{"formula": "baddeleyite (ZrO2)", "case": "Al_Zr-H_i pair, charge +1, spin 1/2, about C1 symmetry, nucleus: O with 1 Al at 1.96 Å and 3 Zr at 2.14 to 2.34 Å, 2.7 Å from the atom with the most spin", "xc": "r2SCAN on HSE06 geometries", "remark": "a lower, rearranged state exists", "electric quadrupole interaction constant eQV_zz/h of O-17 [MHz]": 1.00, "site spin magnetisation (Voronoi-cell integration) [electrons]": 0.032}
{"formula": "Si–Si bond scission by HF2⁻ in water for the silicon model cluster Si(SiH3)(OH)2–SiH3", "case": "associative path, 1 extra explicit water, 1 M etchant", "xc": "r2SCAN-D4/SMD//B3LYP-D4", "remark": "this method missed its lab check; the change with temperature is unreliable; with so few waters the barrier may be far off", "log10 of the pseudo-first-order Eyring rate constant per bond in s⁻¹ at 80 °C and 1 mol/L etchant": 3.6}
{"formula": "alpha-Al2O3", "sg": "R-3c", "case": "Ca on Al's site next to Cl on O's site, charge +2, spin 1, about C1 symmetry", "xc": "DD-PBE0 on HSE06 geometries", "total spin-up minus spin-down population of the Al atoms [electrons]": -0.04, "total spin-up minus spin-down population of the Ca atoms [electrons]": 0.03, "total spin-up minus spin-down population of the Cl atoms [electrons]": 0.01, "total spin-up minus spin-down population of the O atoms [electrons]": 2.00}
{"formula": "monoclinic HfO2 (-111) slab, initially bare and then modified by exchanging O for 2 F (0.8 per nm²)", "case": "recoil ejection of HfF from the surface, HfF kicked as a unit along the outward surface normal, shared ligands included, bound by 6 Hf-O and 2 F-Hf bonds, Hf 1.59 Å below the topmost atom, 1.31 nm² supercell, T = 0 K", "xc": "r²SCAN", "mean Hf–O anchoring bond length, pre-kick [Å]": 2.17, "mean F–Hf anchoring bond length, pre-kick [Å]": 2.79, "Hf-F bond length within the group before the kick [Å]": 2.02, "total Bader charge of the group before recoil [e]": 1.90, "Bader charge on the kicked Hf atom before the kick [e]": 2.66, "average Bader charge on the bonded Hf neighbours prior to recoil [e]": 2.64}
{"formula": "InGaZnO4 (amorphous, low density, 5.53 g/cm³)", "case": "O atom (neighbours Ga at 1.81 Å (which has 4 O), In at 2.11 Å (6 O), In at 2.34 Å (5 O); 3.36 Å from the defect) at an O vacancy (charge +2; the missing O was bonded to 1 Ga and 2 Zn; nearest metals Zn at 2.3 Å, Ga at 2.3 Å, Ga at 3.0 Å, Zn at 3.2 Å and Ga at 3.8 Å)", "xc": "r2SCAN with half a core hole", "remark": "such values missed their lab check; a learned potential made the glass; includes a lasting rearrangement of the glass", "O K-edge onset energy relative to that of the same atom in the defect-free cell [eV]": -0.16, "E_centroid(with defect) − E_centroid(without defect) for the same atom's O K-edge absorption [eV]": 0.15}
{"formula": "Zn4SeS3", "sg": "P-43m", "case": "interstitial Au, an ordered alloy", "xc": "DD-RSH-CAM", "remark": "a lower state may be missing; a further charge may be stable; this method missed its lab check", "maximum stable charge state [e]": 1, "minimum stable charge state [e]": -1}
{"formula": "a Si dangling bond (backed by two O and one Si) near the interface of SiO2 on Si(110)", "case": "1.4 Å into the amorphous SiO2 from interface 1, total charge 0, reaction: among the atoms of Si• + H2S, a step that breaks S-H and forms Si-H", "xc": "r²SCAN", "remark": "one path at one site in one model; a more direct path may be much lower; the products have a lower arrangement; not checked against measurements", "reverse barrier [eV]": 0.36}
{"formula": "Al(C2H5)3 adsorbed on Al-terminated γ-TiAl(110) precovered with 17.5 Al per nm²", "case": "lateral cell area: 1.37 nm²", "xc": "RPBE//rev-vdW-DF2", "remark": "the same calculation in rev-vdW-DF2 missed its lab check on clean surfaces; an adsorbed state may be short-lived; it may split as it lands", "coverage-induced change in adsorption energy from the clean surface (positive if weaker) [eV]": -0.04}
{"formula": "layered hexagonal (held flat) AlN with In on 4.17% of the cation sites and Gd on 4.17% of the cation sites", "case": "stress-free, one quasi-random Al44In2Gd2N48 cell", "xc": "r2SCAN+rVV10", "remark": "not checked against measurements", "ΔE vs. wurtzite (B4) [meV per formula unit]": 248.5}
{"formula": "3R-MoS2", "sg": "#160", "case": "point defect Be_Mo", "xc": "r2SCAN+rVV10 with HSE06 band edges", "remark": "a lower state may be missing", "transition level ε(0/-) measured from the VBM [eV]": 0.41, "transition level ε(0/-) measured down from the CBM [eV]": 1.02, "transition level ε(-/2-) measured from the VBM [eV]": 0.93, "transition level ε(-/2-) measured down from the CBM [eV]": 0.50}
{"formula": "gaseous Mo(NtBu)2F2", "case": "name: bis(tert-butylimido)difluoromolybdenum", "xc": "binary-encounter-Bethe (BEB) theory on G0W0 levels//ωB97X-D3(BJ)", "remark": "not checked against measurements", "total electron-impact ionization cross section at 10 eV [Å²]": 0.117, "total electron-impact ionization cross section at 12 eV [Å²]": 0.811, "total electron-impact ionization cross section at 15 eV [Å²]": 3.38, "total electron-impact ionization cross section at 20 eV [Å²]": 10.6, "total electron-impact ionization cross section at 30 eV [Å²]": 21.5, "total electron-impact ionization cross section at 50 eV [Å²]": 30.9}
{"formula": "tetragonal Al3Nb", "sg": "#139", "case": "point defect Ir_Al, most favorable crystallographically distinct site, rich conditions limited only by the pure elements or spontaneous vacancies, no other intermetallics or compounds included", "xc": "optB86b-vdW on r2SCAN geometries", "remark": "not checked against measurements", "Ir impurity formation energy in the Nb-rich limit, referenced to bulk Ir [eV]": -0.42, "Ir impurity formation energy in the Al-rich limit, referenced to bulk Ir [eV]": 0.14}
{"formula": "AlN(10-10) surface with one NH2 bonded to each topmost Al atom and one H to each topmost N atom", "case": "reaction N-H* + AlH3(NMe3) → N-AlH2(NMe3)* + H2 (first ligand exchange), lateral cell size 0.93 nm²", "xc": "r2SCAN+rVV10", "top of the slab's occupied states referenced to vacuum before the step [eV]": -5.28, "slab ε_LUMO referenced to the vacuum level (before reaction) [eV]": -1.14}
{"formula": "V_O in amorphous In-Zn-O (In:Zn = 1:2 at. ratio)", "xc": "r2SCAN + transition-state theory", "remark": "a learned potential made the glass; not checked against measurements", "standard deviation over samples of the activation energy of the defect's diffusivity at charge +2, 100 to 400 °C [eV]": 0.19}
{"formula": "amorphous Ga-Zn-O with Ga:Zn = 1:2", "case": "O atom (bonded to 4 Zn; 2.93 Å from the defect) at an O vacancy (charge +2; the missing O was bonded to 1 Ga and 3 Zn; nearest metals Zn at 2.3 Å, Zn at 2.4 Å, Zn at 2.7 Å, Ga at 3.0 Å and Ga at 3.5 Å)", "xc": "r²SCAN", "remark": "such values missed their lab check; a learned potential made the glass", "¹⁷O QCC (C_Q) [MHz]": 1.02, "electric field gradient asymmetry parameter": 0.88}
{"formula": "ligand-exchange pathway from RhF6 + Ga(CH3)3 to Rh(CH3)F5 + Ga(CH3)2F in the gas phase", "xc": "transition-state theory with Eckart tunneling on r2SCAN-D4//ωB97X-D3(BJ)", "remark": "not checked against measurements; in ωB97M-V at 300 °C it's limited by collisions, so only an upper bound; one step's saddle wasn't found in DFT; overstated, as the saddle lies below the reactants; the pair may be trapped as a complex", "log10 k_HPL at 100 °C (k in cm³/molecule/s)": -9.6, "log10 k_HPL at 200 °C (k in cm³/molecule/s)": -9.5, "log10 k_HPL at 300 °C (k in cm³/molecule/s)": -9.5, "log10 k_HPL at 400 °C (k in cm³/molecule/s)": -9.5}